CsMgF3 (Pm-3m) was studied in r2SCAN+rVV10, where its formation energy equals -3.53 eV per atom. LiAlTeSe (Pna21, #33) was studied in r2SCAN+rVV10, where its formation energy equals -1.03 eV per atom.